Calculated properties

When the Ta-H pair (Ta on Cu's site and interstitial H) in Cu [Fm-3m] (108-site supercell) is calculated with RPBE on rescaled r2SCAN geometries (remark: not checked against measurements; only an order of magnitude, with no vibrational entropy), the log₁₀ Keq for the pairing reaction X + Y ⇌ XY at 100 °C (dilute limit, concentrations normalized per host atom) is 2.4 and the log₁₀ Keq for the pairing reaction X + Y ⇌ XY at 400 °C (dilute limit, concentrations normalized per host atom) is 2.0.
We ran RPBE on rescaled r2SCAN geometries on the N-O pair (interstitial N and interstitial O) in Mo [Im-3m] (108-site supercell) (remark: not checked against measurements; the interaction reaches far, so further shells and periodic images may matter; only an order of magnitude, with no vibrational entropy) and found that its log₁₀ Keq for the pairing reaction X + Y ⇌ XY at 100 °C (dilute limit, concentrations normalized per host atom) is 7.7 and its log₁₀ Keq for the pairing reaction X + Y ⇌ XY at 400 °C (dilute limit, concentrations normalized per host atom) is 4.4.
We ran r2SCAN meta-GGA on the complex of substitutional Ru_Al with off-centre F_Al in Al [Fm3̄m, no. 225] (periodic simulation cell of 108 sites) (remark: not checked against measurements; may include binding to the vacancy beside F; may not be converged with the k-mesh; only an order of magnitude, with no vibrational entropy) and found that its log₁₀ Keq for the pairing reaction X + Y ⇌ XY at 100 °C (dilute limit, concentrations normalized per host atom) is 2.5 and its log₁₀ Keq for the pairing reaction X + Y ⇌ XY at 400 °C (dilute limit, concentrations normalized per host atom) is 1.7.